First-principles data

r2SCAN+U run on MnPdIrO₆ [P3̄1c, No. 163] finished: ρλ along the worst axis = 165 ×10⁻¹⁶ Ω m², transport spin polarization = 100 %
DFT (r2SCAN) run on Mg₄Rh₅In [P4/mmm, No. 123] finished: ρλ along the worst axis = 15.4 ×10⁻¹⁶ Ω m²